First-principles data

Calculations on the band of the scissor of CH2 bonded to C and N (mixed with the antisymmetric deformation of CH3 bonded to C; 2 modes per cell) at the reacting site after the step O-SiMe3* + SiH2(NEt2)2 → O-SiH2(NEt2)* + SiMe3(NEt2) (earlier: SiMe3(NMe2) binds at O-H and loses NMe2 as HNMe2) on low-cristobalite SiO2(101) (single-silanol coverage: 4.9 nm⁻²) (lateral cell size 1.6 nm²) with DFT (PBEsol) (remark: not checked against measurements; the product may have lower forms) yield an IR intensity per cell from the dynamic dipole normal to the surface of 1.2 km/mol.